First-principles data

When AgPt3Cu2Al3 in Pmm2 is calculated with r²SCAN, the density of states within about 0.2 eV of the Fermi level is 0.387 states/eV per atom.

When MnPtCo3Ni3 in Amm2 is calculated with r²SCAN, the density of states within about 0.2 eV of the Fermi level is 0.727 states/eV per atom, the spin polarisation near the Fermi level is -59.87 % and the largest spin moment on one atom is 3.522 μB.

We ran r²SCAN on KPrS2 in R-3m (ε_biax = -0.8% in the (0001) plane) (remark: doubtful: the cells may be in different spin or electronic states, so their differences needn't come from the stated change) and found that its density of states within about 0.2 eV of the Fermi level is 2.091 states/eV per atom and its mean Fermi velocity is 0.440 10⁵ m/s.

When 2H-tantalum disulfide (-1.2% [1-100] uniaxial strain) is calculated with HSEsol+SOC, the density of states within about 0.2 eV of the Fermi level is 0.514 states/eV per atom.

We ran HSEsol on PtCo2Pd in P3m1 (at the lattice parameters of FeCo2Pd) and found that its density of states within about 0.2 eV of the Fermi level is 0.535 states/eV per atom, its spin polarisation near the Fermi level is -56.66 % and its largest spin moment on one atom is 2.174 μB.

We ran r²SCAN on Ti2PBi in P63/mmc and found that its density of states within about 0.2 eV of the Fermi level is 0.384 states/eV per atom.

We ran GGA-PBEsol on TaCu5 in P-62m and found that its density of states within about 0.2 eV of the Fermi level is 0.436 states/eV per atom.

When D03 trimanganese silicide is calculated with r2SCAN+rVV10, the density of states within about 0.2 eV of the Fermi level is 0.601 states/eV per atom, the mean Fermi velocity is 2.609 10⁵ m/s, the spin polarisation near the Fermi level is 54.46 % and the largest spin moment on one atom is 3.095 μB. As measured, it has an ordered moment of 1.72 μB (DO3, for Mn, B site).

When PtSbSe in Pmn21 is calculated with MS-PBEl, the density of states within about 0.2 eV of the Fermi level is 0.492 states/eV per atom and the energy relative to the P213 structure is 14.34 meV/atom.

When TiPdZn6 in C2/m (at the lattice parameters of TiPdAu6) is calculated with r²SCAN, the density of states within about 0.2 eV of the Fermi level is 0.639 states/eV per atom.

We ran r²SCAN on MoCr4Al in F-43m and found that its density of states within about 0.2 eV of the Fermi level is 0.547 states/eV per atom, its shear modulus (Hill average) is 106.6 GPa, its Young's modulus (Hill average) is 278.5 GPa, its elastic constant C11 is 364.0 GPa, its elastic constant C12 is 177.7 GPa and its elastic constant C44 is 116.6 GPa.

When SrMoPO2 in P4/mmm (at 8 GPa) is calculated with r²SCAN, the density of states within about 0.2 eV of the Fermi level is 0.289 states/eV per atom.

When CoPtNi2Si4 in I4mm (biaxially strained by +2.4% in the (001) plane, cell otherwise fixed) is calculated with GGA-PBEsol, the density of states within about 0.2 eV of the Fermi level is 0.397 states/eV per atom, the energy relative to the unstrained cell is 17.25 meV/atom and the mean in-plane stress, positive in tension is 8.937 GPa.

When Co3Al2 in P4/mmm is calculated with optPBE-vdW (remark: doubtful), the density of states within about 0.2 eV of the Fermi level is 0.686 states/eV per atom and the spin polarisation near the Fermi level is -27.32 %.

When V2Mn3CoSn2 in R3m is calculated with r²SCAN (remark: doubtful: the average over energy may be far from the value at the Fermi level itself, and can even change the other way), the density of states within about 0.2 eV of the Fermi level is 0.205 states/eV per atom.

We ran GGA-PBEsol on LaCdIn2Al4 in P4/mmm (-1.5% [110] uniaxial strain) and found that its density of states within about 0.2 eV of the Fermi level is 0.352 states/eV per atom, its energy relative to the unstrained cell is 0.740 meV/atom and its uniaxial stress, positive in tension is -0.726 GPa.